Computed values

rhombohedral Gd$_2$SiO in R$\bar{3}$m by r²SCAN → maximum atomic magnetic moment μ$_{max}$ 7.01 Bohr magnetons, magnetization 0.00 T, absolute spin polarisation at the Fermi level 0.0 %, magnetic energy difference ΔE = E$_{other}$ − E$_{FM}$ (lowest-energy other order) -28 meV per magnetic atom
Ac2NiMnO6 in Fm-3m by PBE+U → density 8.86 g/cm³
orthorhombic NiTa$_2$Se$_2$S$_3$ in Cmcm by r2SCAN+rVV10 → net magnetic moment μ 0.00 Bohr magnetons per atom
Sr2CrOsO6 in R32 by r2SCAN+U → V/N 12.0 A^3/atom
rhombohedral ordered In$_{0.5}$Ga$_{0.5}$Se in R3m by r2SCAN+rVV10 → net magnetic moment μ 0.00 Bohr magnetons per atom
triclinic NaHSO$_4$ in P1 by DD-r2SCANH → theoretical energy gap 10.48 eV
rhombohedral NaY$_2$NbO$_6$ in R3 by r2SCANh → V/N 13.3 A^3/atom
hexagonal CsTlV$_2$F$_6$ in P$\bar{6}$m2 by r2SCAN+U → density 5.27 g/cm³, energy above the lowest-energy combination of other phases 111 meV/atom
orthorhombic LuFe$_2$CP in Cmcm by r²SCAN → density 8.92 g/cm³, cohesive energy per atom 5.53 eV atom⁻¹, DOS at the Fermi level 0.456 per eV per atom
Cr2VO7 in P1 by r2SCAN+U → density 3.42 g/cm³, energy above the lowest-energy combination of other phases 27 meV/atom
hexagonal LaRh$_3$B$_2$ in P6/mmm by GGA-PBE → enthalpy of formation -0.66 eV atom⁻¹
Gd3InC in Pm-3m by r²SCAN → maximum atomic magnetic moment μ$_{max}$ 7.00 Bohr magnetons, magnetization 0.00 T, absolute spin polarisation at the Fermi level 0.0 %, magnetic energy difference ΔE = E$_{other}$ − E$_{FM}$ (lowest-energy other order) -15 meV per magnetic atom
tetragonal KGa$_3$ in I$\bar{4}$m2 by GGA-PBE → density 4.10 g/cm³, cohesive energy per atom 2.36 eV atom⁻¹
BePO3F in R3, compare: mixture by PBE against the same mixture → E(compound) − E(competing-phase mixture) in DFT-PBE 13 meV/atom
rhombohedral Fe$_4$Pt in R$\bar{3}$m by GGA-PBE → V/N 12.8 A^3/atom
monoclinic Cs$_2$NbTe$_3$ in C2/m by GGA-PBE → enthalpy of formation -0.80 eV atom⁻¹